Computed values

formula; symmetry; case; theory; remark; result
SrZn13; Fm-3c; -3% biaxial strain in the (001) plane, other dimensions held; DFT (PBEsol); -; "mean NN distance 2.516 Å; minimum first-shell coordination distance d_min of Zn 2.439 Å; longest Zn–X distance (X = first-shell neighbor) 2.909 Å"
HgMnTe2; P-4m2; -1.5% biaxial strain in the (001) plane; DFT (PBE); -; (001) out-of-plane strain 2.053 %
Si5GeSb8; Pm, No. 6; under uniaxial strain of +1% in the [100] direction; DFT (PBEsol); doubtful; near-Fermi-level density of states (DOS, window half-width ≈ 0.4 eV) 0.299 states/eV per atom
BaEu2Ir4Si16; I4/mmm, No. 139; -; PBE+U; -; "unit-cell parameter a 6.183 Å; lattice constant c 22.17 Å"
Ru2Ir2Cu3Al7; P4mm, No. 99; -; DFT-LDA; -; near-Fermi-level density of states (DOS, window half-width ≈ 0.4 eV) 0.283 states/eV per atom
AgYO2; P63/mmc, No. 194; (11-20)-plane biaxial strain: -1.5%; DFT (PBEsol); -; "unit-cell parameter a 3.461 Å; lattice constant c 12.06 Å; density ρ 5.989 g cm⁻³; mean NN distance 2.067 Å; minimum first-shell coordination distance d_min of Y 2.237 Å; longest Y–X distance (X = first-shell neighbor) 2.256 Å"
InGaSb2N4; P3m1, No. 156; -; PET-OMAD-S (machine-learned potential); without LO-TO splitting; highest phonon wavenumber at q = 0 (without LO–TO splitting) 631 cm⁻¹
Fe5B2Si; I4/mcm; -2.4% biaxial strain in the (001) plane, other dimensions held; DFT (PBE); -; "mean NN distance 2.073 Å; minimum first-shell coordination distance d_min of Si 2.315 Å; longest Si–X distance (X = first-shell neighbor) 2.575 Å"